compound, symmetry, system, theory, remark, result
AuSbTe₂, Cmmm, "bismuth at the tellurium position, 1 in 16", optB88-vdW, -, DOS within ~0.4 eV of EF 0.489 states/eV per atom
La₃RhAl₃Ge₂, P31m, -, AM05, -, DOS within ~0.4 eV of EF 0.457 states/eV per atom
InCoF₆, R3̄, "zinc at the indium position, 1 in 4", r²SCAN+rVV10, "doubtful: the run may have ended in a false, metastable or unconverged electronic or spin state", DOS within ~0.4 eV of EF 0.238 states/eV per atom; spin polarization near EF -80.60 %
Sc₂Hf₃N₄, P3̄m1, -, HSE06, -, DOS within ~0.2 eV of EF 0.229 states/eV per atom